{"compound": "RbKZn2P2", "space_group": "P-3m1", "method": "DFT-HSE06", "calculated smallest direct gap [eV]": 1.500}
{"compound": "ferroelectric RDP (RbH₂PO₄)", "method": "DFT-HSE06", "calculated widest gap near the Fermi level [eV]": 7.007, "calculated gap between filled and empty levels [eV]": 7.007}
{"compound": "Fe₄Co₅", "space_group": "I4/mmm", "method": "EAM (force field)", "bulk modulus [GPa]": 190}
{"compound": "TiMoSi", "space_group": "P31m", "method": "DFT-PBEsol", "density of states within about 0.4 eV of the Fermi level [states/eV per atom]": 0.828}
{"compound": "CrPd₂Au₆", "space_group": "C2/m", "system": "(001) facet, 12.1 Å thick film", "method": "DFT-r2SCAN", "remark": "not the ground state", "density of states within about 0.2 eV of the Fermi level [states/eV per atom]": 0.461, "spin polarisation near the Fermi level [%]": 32.99, "largest spin moment on one atom [μB]": 3.771}
{"compound": "Y2Pd6B", "space_group": "R-3m", "method": "PET-OMat-S (machine-learned potential)", "remark": "doubtful", "energy of formation [eV per atom]": -0.84}
{"compound": "Hf₄MoC₅", "space_group": "R3̄m", "system": "neutral missing Hf atom (site 2 of 2), 30-atom simulation cell", "method": "DFT-r2SCAN", "mean outward shift of the defect site's first shell of neighbours [Å]": 0.118, "largest shift of a host atom [Å]": 0.122}
{"compound": "Ti₃AlC", "space_group": "Cmcm", "method": "DFT-PBEsol", "density of states within about 0.4 eV of the Fermi level [states/eV per atom]": 0.689}